DFT results

When an O atom (bonded to 4 Zn at 1.96 to 2.06 Å) in amorphous In-Zn oxide (In:Zn = 1:5) (defect-free, quenched sample 2) is calculated with r2SCAN (remark: such values missed their lab check; a learned potential made the glass), the oxygen-17 quadrupolar coupling C_Q is 2.88 MHz and the η (EFG) is 0.56.
When CF₂ adsorbed on fluorinated monoclinic HfO₂(001) with 7.6 bridging F per nm² (coverage 0.95 per nm², reacted: split into CF (on Hf and O) and F (on Hf), 1 C-F bond opened) is calculated with HSE06-D3//r²SCAN+rVV10 (remark: not checked against measurements; one of several forms of this termination; the surface is metastable, as it has a lower form; other products may be lower), the reactive chemisorption energy, gas-phase reference (negative = exothermic) is -2.75 eV.
When Mo on Ta's site in amorphous TaB2 (mean over sites) is calculated with RPBE on r²SCAN geometries (remark: not checked against measurements; a learned potential made the glass), the E_f of the substitutional defect relative to bulk Mo and bulk Ta is 0.66 eV.
When the reaction MoCl5(g) + 5/4 Si2H6(g) → Mo(s) + 5/2 SiCl2(g) + 15/4 H2(g) is calculated with RPBE//rev-vdW-DF2 (remark: this method missed its lab check, putting depositions too far uphill), the electronic reaction energy ΔEr is 0.13 eV, the reaction free energy at 200 °C with each gas at 1 bar is -2.52 eV, the reaction free energy at 300 °C with each gas at 1 bar is -3.01 eV and the reaction free energy at 400 °C with each gas at 1 bar is -3.51 eV.
We ran r2SCAN on an O atom (bonded to 2 In and 2 Zn; 2.70 Å from the defect) at an O vacancy holding one H (charge +1; as H on metal; the missing O was bonded to 2 In, 1 Ga and 1 Zn; nearest metals Zn at 2.1 Å, Ga at 2.2 Å, In at 2.6 Å, In at 2.7 Å and Ga at 3.3 Å) in amorphous InGaZnO4 of low density (4.75 g/cm³) (remark: such values missed their lab check; a learned potential made the glass) and found that its oxygen-17 quadrupolar coupling C_Q is -3.33 MHz and its η (EFG) is 0.37.
We ran harmonic transition-state theory on RPBE//rev-vdW-DF2 on the reaction Rh(EtCp)* + O* → Rh(cyclo[C(CHCH3)CHCHCHCH])* + OH* on Rh(211) and found that its log10 of the forward reaction rate per site in s⁻¹ at unit coverages and 200 °C is 3.7, its log10 of the forward reaction rate per site in s⁻¹ at unit coverages and 300 °C is 5.4, its log10 of the forward reaction rate per site in s⁻¹ at unit coverages and 400 °C is 6.6 and its common logarithm of the rate constant of the back reaction in s⁻¹ per site, at 300 °C and unit coverages is 3.1.
We ran PBEsol (partly with r²SCAN force constants) + T-matrix and Boltzmann transport on Cl on C's site in C [Fd-3m] (charge -1, 2 unpaired electrons, no free-carrier scattering, 1e20 defects/cm³) (remark: the same calculation in r2SCAN missed its lab check on dopants that give free carriers; leaves out scattering by the defect's spin or reorientation; from a small supercell, whose images affect the defect strongly; the force constants are rough) and found that its average inverse relaxation time for phonon-defect scattering at 4 THz (mass term only) is 0.19 ns⁻¹, its average inverse relaxation time for phonon-defect scattering at 6 THz (mass term only) is 1.2 ns⁻¹, its average inverse relaxation time for phonon-defect scattering at 8 THz (mass term only) is 5.5 ns⁻¹, its average inverse relaxation time for phonon-defect scattering at 12 THz (mass term only) is 94 ns⁻¹, its average inverse relaxation time for phonon-defect scattering at 16 THz (mass term only) is 120 ns⁻¹ and its average inverse relaxation time for phonon-defect scattering at 24 THz (mass term only) is 67 ns⁻¹.
We ran ωB97M-V//r²SCAN+rVV10 on the reaction HfI* + F* + HI(g) → HfI2* + HF(g) at a top Hf atom (originally bonded to 6 F) on HfF4(100) (1.52 nm² cell) (remark: not checked against measurements; a state may be metastable) and found that its reaction energy of ligand uptake is 0.39 eV.
When a Zrᵢ center in c-elemental silicon (charge +2, spin 1, about C3v symmetry, nucleus: Zr with 10 Si at 2.52 to 2.85 Å, part of the defect and with the most spin) is calculated with r²SCAN on HSE06 geometries (remark: hardly checked against measurements for such a metal; much of the isotropic part may be the PAW potential's error; the isotropic part is numerically unsure by about 3 MHz; the orbital term is left out, and may be large; the isotropic part lacks core polarization; in a test radical the isotropic part was over 25% off the all-electron value), the ⁹¹Zr isotropic hyperfine coupling constant is 5.22 MHz.
We ran transition-state theory on rev-vdW-DF2//r²SCAN+rVV10 (no better than guessing on published processes) on the initial uptake of (2,4-dimethylpentadienyl)(ethylcyclopentadienyl)ruthenium after the inhibitor trimethoxy(propyl)silane (100 Pa; a full layer wherever it stays) on bare TiN(100) surface versus an amorphous SiO₂ surface with 4.1 OH per nm² (precursor at 10 Pa) (remark: this method missed its lab check on sticking probabilities; first steps on ideal surfaces, not a film's selectivity; one patch of a glass that a learned potential made; the limits are for a further step that takes 1 s or no time; the slab has a lower form; this approach missed its lab check on selectivity; uptake on SiO2 is rough; uptake on TiN(100) may be too high) and found that its lower bound on log10 of the TiN(100):SiO₂ uptake-rate ratio at 150 °C is -10.3, its lower bound on log10 of the TiN(100):SiO₂ uptake-rate ratio at 250 °C is -2.9, its lower bound on log10 of the TiN(100):SiO₂ uptake-rate ratio at 350 °C is -4.1, its upper bound on log10(r_TiN(100)/r_SiO₂) at 150 °C is 2.4, its upper bound on log10(r_TiN(100)/r_SiO₂) at 250 °C is 1.2 and its upper bound on log10(r_TiN(100)/r_SiO₂) at 350 °C is 0.0.
We ran r2SCAN on Sn interstitial in a-AlN (charge +1, mean over cells) (remark: a learned potential made the glass) and found that its Q_Bader(Sn) at the initial minimum of the migration path is 0.44 e, its total magnetic moment in the initial state of migration is 1 μB, its shortest interatomic distance to Sn in the initial state of migration is 2.12 Å and its E_strain(IS) of the amorphous host, migration is 3.09 eV.
When the second intermediate in the aqueous cleavage of the Si-N bond of Si(OSi(OH)3)(OH)2-NHSiH3 (a cluster model of nitride with silica on it) by OH⁻ (3 further explicit waters, etchant at 1 mol/L, associative path; at this point: adduct) is calculated with ωB97M-V/SMD//B3LYP-D4, the Wiberg bond index (WBI) for the Si-N bond to the departing group is 0.33, the IAO partial charge of the central Si is 1.86 e and the net atomic charge of the leaving N from IAO population analysis is -0.94 e.
When Hf₀.₅Zr₀.₅O₂ (Pca2₁) doped with Ti at 9.38% of the cation sublattice (stress-free, one quasi-random Zr15Hf14Ti3O64 cell, lowest unconstrained path found for polarization reversal in 32 formula units) is calculated with LDA (remark: not checked against measurements; may be too low; the saddle is unconfirmed), the ferroelectric switching barrier is 35.0 meV per formula unit.
When the reaction Al-O + HF → Al-F + H-O of one molecule with one Al-O bond in amorphous Al₂O₃ network (at one 1.79 Å bond picked as typical, with the attacked Al bonded to 4 O, and the leaving O to 3 Al at angles of 125° and 134° to the bond) is calculated with r²SCAN+rVV10 (remark: a learned potential made the glass; other bonds change too; the molecule falls apart with no barrier; the attacked bond doesn't fully break), the ZPVE contribution to the reaction energy ΔEr (w.r.t. the gas-phase reactant and guest-free glass) is 0.13 eV.
We ran r²SCAN+rVV10 on vacancy-compensated In-doped HfO₂ (monoclinic, P21/c) with 12.5% In on cation sites and 3.12% vacancies on O sites (stress-free, one quasi-random Hf28In4O62 cell) and found that its effective coordination number (ECN) of In is 6.0, its average first-shell bond length of In is 2.167 Å, its effective coordination number (ECN) of Hf is 6.6, its average first-shell bond length of Hf is 2.120 Å, its effective coordination number (ECN) of O is 3.4 and its average first-shell bond length of O is 2.126 Å.
When the elementary step TiI₃* → TiI₂* + I* at the Si/Ti-terminated (0001) surface of Ti₅Si₃ is calculated with harmonic transition-state theory on r²SCAN+rVV10//rev-vdW-DF2 (remark: the same calculation in rev-vdW-DF2 missed its lab check on barriers; run without spin, with rev-vdW-DF2's change with spin added; the program warned about an electronic state; the saddle is mainly another motion than the bond's breaking), the common logarithm of the rate constant of the back reaction in s⁻¹ per site, at 300 °C and unit coverages is 7.0.
When the aluminum vacancy on the Al/Lu-terminated (100) surface of Cu3Au-type Al₃Lu (ideal cut, lowest-energy termination) is calculated with r2SCAN (remark: not checked against measurements; uses lower magnetic states in which it wasn't relaxed), the effective formation energy (stoichiometric bulk reference, 300 °C) is 1.26 eV.
We ran PBEsol at r²SCAN's lattice on the V(N)–B(Si) complex in beta-trisilicon tetranitride (charge 0, Cs symmetry, local vibrational mode: the only one, mainly a stretch of N-B) (remark: may lie within the host's longitudinal optical band) and found that its harmonic wavenumber is 1173 1/cm.
When an adlayer of atomic I on Al-terminated RuAl(100) (1.07 nm² cell) is calculated with RPBE//rev-vdW-DF2 (remark: not checked against measurements), the adsorbate formation energy averaged over the layer, 6.5 nm⁻², with the chemical potential set by I2(g) is -1.32 eV, the adsorbate formation energy averaged over the layer, 7.4 nm⁻², with the chemical potential set by I2(g) is -1.07 eV and the adsorbate formation energy averaged over the layer, 8.4 nm⁻², with the chemical potential set by I2(g) is -0.87 eV.
We ran ωB97M-V//r²SCAN+rVV10 on the reaction [C5H7O2]* + HfCl4 → Cl* + [C5H7O2]HfCl3* at a full inhibitor layer of acetylacetone (enol) (bound by Hacac + OH* → C5H7O2* + H2O; 2.0 per nm²), less one molecule per cell, on amorphous TiO2 with 4.1 OH per nm² (1.46 nm² cell) (remark: not checked against measurements; from a constrained structure, not a true saddle; one patch of a glass that a learned potential made) and found that its ΔETS (vs. separated reactants) is -1.28 eV and its ΔE‡ (from the adsorbed state) is 0.62 eV.
We ran HSE06 (relaxed in HSE06) on the N_O defect in amorphous Ga₂O₃ (at an O site originally bonded to Ga at 1.86 Å, Ga at 1.86 Å, Ga at 1.91 Å) (remark: a learned potential made the glass; not checked against measurements, and a related check on crystals missed; the RPA puts such levels lower in energy; one site in one model; includes a lasting rearrangement of the glass) and found that its (+/−) thermodynamic transition level below the conduction band edge is 1.21 eV.
When interstitial hydrogen near the SiO₂/Si(110) heterointerface (5.2 Å into the amorphous SiO2 from interface 2, bonded to 1 O at charge +1, bonded to 1 Si at charge -1) is calculated with HSE06 (remark: one site in one model; one charge is only metastable; a lower state of another sort isn't counted; its depth differs with its charge; this method missed its lab check; includes rebonding), the ΔQ (+1/0) is 4.4 amu^½ Å.
When monoclinic (P21/c) ZrO₂ where Y occupies 3.12% of the cation sites and F occupies 1.56% of the anion sites (stress-free, one quasi-random Zr31YO63F cell) is calculated with HSE06 on r²SCAN+rVV10 geometries (remark: not checked against measurements), the calculated band gap (counting any defect levels) is 5.25 eV.
When SiI2OC(CH3)(CHC(CH3)(O)) adsorbed on Si-terminated MnP-type RhSi(011) (axes b < a < c) is calculated with rev-vdW-DF2, the minimum adsorbate–surface O–Si distance is 1.72 Å, the minimum adsorbate–surface C–Si distance is 1.96 Å, the minimum adsorbate–surface Si–Rh distance is 2.28 Å, the minimum adsorbate–surface I–Rh distance is 2.83 Å, the largest C-C bond length inside the adsorbate is 1.52 Å and the longest C–O bond in the adsorbed species is 1.45 Å.